Calculated properties

At the PBEsol on HSE06 geometries level, Ga on In's site next to interstitial O in bixbyite In2O3 (space group Ia-3) (charge +1, spin 1/2, on the In site with 6 O at a mean 2.19 Å, about C1 symmetry, nucleus: In with 5 O at 2.07 to 2.20 Å, 2.96 Å from the atom with the most spin) (remark: the isotropic part lacks core polarization) shows a ¹¹⁵In isotropic hyperfine constant of -3.42 MHz and an anisotropic ¹¹⁵In hyperfine interaction constant b (A∥ = a + 2b) of 3.17 MHz.